DFT results

| crystal | theory | Δz of As from the topmost clean-surface atoms (positive outward) [angstrom] | displacement Δr of As from its nominal lattice site [angstrom] | d_min(As–Ir) [angstrom] | As Bader charge [e] | Δr_max (host atoms) [angstrom] |
|---|---|---|---|---|---|---|
| As substituting for one Ir atom 2.2 Å beneath the stepped Ir(211) surface | rev-vdW-DF2 | -2.26 | 0.02 | 2.58 | 0.46 | 0.07 |